Compound  Case  Functional  Remark  Energy of the heaped or upright form less the flat-lying form [eV]
a 5-atom Zn cluster on hydroxylated α-Al2O3(0001), with 15.3 bridging OH per nm²  unreacted with the surface  r2SCAN+rVV10  this method missed its lab check; the flat form isn't level  -0.56
a 6-atom Fe cluster on bare WC(0001), ending in W  unreacted with the surface  r2SCAN+rVV10  this method missed its lab check; a larger cell may hold a lower, longer shape; its magnetic state differs between methods  1.42
6-atom manganese nucleus on clean θ-TaN(0001) (Ta-terminated)  prior to any reaction with the substrate  PBEsol  the same calculation in r2SCAN+rVV10 missed its lab check; a larger cell may hold a lower, longer shape; the program warned about an electronic state; its magnetic state differs between methods  1.13
a 6-atom W cluster on bare monoclinic WO3(001)  unreacted with the surface  PBEsol  the same calculation in r2SCAN+rVV10 missed its lab check; rests on an intact structure that is metastable against reacting with the surface; the flat form isn't level  -2.20
6-atom Ni cluster on the bare RuO2(110) surface  prior to any reaction with the substrate  PBEsol  the same calculation in r2SCAN+rVV10 missed its lab check; rests on an intact structure that is metastable against reacting with the surface; the slab's magnetism may be an artefact  0.03
a 4-atom Zn cluster on bare Ge(100), with buckled dimers (p(2×2))  unreacted with the surface  PBEsol  the same calculation in r2SCAN+rVV10 missed its lab check; may include a change of the surface itself  0.58
a 2-atom Pt cluster on hydroxylated monoclinic HfO2(-111), with 2.3 terminal OH and 2.3 bridging OH per nm²  unreacted with the surface  r2SCAN+rVV10  this method missed its lab check; rests on an intact structure that is metastable against reacting with the surface  0.70
6-atom Fe cluster on the clean buckled-dimer Si(100)-p(2×2) surface  prior to any reaction with the substrate  HSE06+D3(BJ)//r2SCAN+rVV10  the same calculation in r2SCAN+rVV10 missed its lab check; an atom lies within the surface; the lowest form lies wholly beneath the top layer; another search's cluster is lower in this method; a larger cell may hold a lower, longer shape; the program warned about an electronic state; its magnetic state differs between methods; the flat form isn't level  0.16
4-atom Pd nanocluster on the (101) face of α-cristobalite SiO2 carrying 2.4 Me3SiO groups/nm² and 2.4 OH groups/nm²  prior to any reaction with the substrate  HSE06+D3(BJ)//r2SCAN+rVV10  the same calculation in r2SCAN+rVV10 missed its lab check; may include a change of the surface itself; an atom lies within the surface; the flat form isn't level  -0.40
cluster of 2 bismuth atoms on a (0001)-oriented 4H-SiC substrate passivated with one H per uppermost Si atom  prior to any reaction with the substrate  HSE06+D3(BJ)//r2SCAN+rVV10  the same calculation in r2SCAN+rVV10 missed its lab check  0.13
Ag_5 supported on β-Si3N4 (10-10) with 4.5 NH2 per nm² and 4.5 NH per nm²  prior to any reaction with the substrate  PBEsol  the same calculation in r2SCAN+rVV10 missed its lab check  -0.10
4-atom antimony cluster on the bare (110) surface of rutile TiO2  prior to any reaction with the substrate  HSE06+D3(BJ)//r2SCAN+rVV10  the same calculation in r2SCAN+rVV10 missed its lab check; depends on the slab's thickness  -0.13